Calculated properties

compound & space group & method & V/N [Å³ per atom] \\
\hline
AlSnV$_4$ & I422 & MACE-MPA-0 (machine-learned potential) & 16 \\